Simulation summary

vacuum-separated Hf0.5Zr0.5O2 (100) slab containing 6 cation planes and constructed from the nonpolar orthorhombic structure (space group Pbcn), top and bottom each with 1 NH instead of O per 30 Å² cell, alternating atomic layers of Hf and Zr, (hkl) in the 4.9 × 5.7 × 5.2 Å setting by r2SCAN+rVV10 (remark: not checked against measurements; it may have no barrier to the lower form; sensitive to the arrangement of H; only metastable) => magnitude of the vacuum-level step across the film 0.00 eV
brookite TiO2(010) (Pbca, free-standing slab, 6 cation layers), indices for (a, b, c) = (9.2, 5.4, 5.1) Å, 2 HF(ads) per 47 Å² on each side by PBEsol on r2SCAN+rVV10 geometries (remark: not checked against measurements; sensitive to the arrangement of H) => magnitude of the vacuum-level step across the film 0.38 eV
a free-standing (110) film of 6 cation layers cut from tetragonal (P42/nmc) ZrO2, indexed on a 3.6 × 3.6 × 5.2 Å cell, with 1 HCl taken up on each face per 26 Å² cell by r2SCAN+rVV10 (remark: not checked against measurements; it may have no barrier to the lower form; sensitive to the arrangement of H; only metastable) => magnitude of the vacuum-level step across the film 0.13 eV
a free-standing (001) film of 6 cation layers cut from tetragonal (P42/nmc) HfO2, indexed on a 3.6 × 3.6 × 5.2 Å cell, with 1 HCl taken up on each face per 25 Å² cell by PBEsol on r2SCAN+rVV10 geometries (remark: not checked against measurements; the film left that phase as it relaxed, and what it became depends on the search; sensitive to the arrangement of H) => magnitude of the vacuum-level step across the film 0.00 eV